First-principles data

1. bixbyite In2O3, point defect Y_In, in its lowest form at each charge: DD-r2SCAN (remark: not checked against measurements) relaxation volume of the defect with charge 0 4.9 Å^3, lowest (most negative or least positive) strain derivative of the formation energy among defect orientations, (001) biaxial tension, q = 0 -63 meV/%, (dE_f/dε_∥)_max over orientations, (001) biaxial strain, tension positive, q = 0 -50 meV/%, rate of change of the formation energy with uniaxial-stress tensile strain along [110], q = 0, lowest value over orientations -35 meV/%, rate of change of the formation energy with uniaxial-stress tensile strain along [110], q = 0, highest value over orientations 0 meV/%
2. gaseous BFBr2, name: dibromofluoroborane: ωB97X-D3(BJ) harmonic vibrational wavenumber (mode 1 of 6, in increasing order) 170 cm⁻¹, harmonic vibrational wavenumber (mode 2 of 6, in increasing order) 302 cm⁻¹, harmonic vibrational wavenumber (mode 3 of 6, in increasing order) 429 cm⁻¹, harmonic vibrational wavenumber (mode 4 of 6, in increasing order) 475 cm⁻¹, harmonic vibrational wavenumber (mode 5 of 6, in increasing order) 893 cm⁻¹, harmonic vibrational wavenumber (mode 6 of 6, in increasing order) 1329 cm⁻¹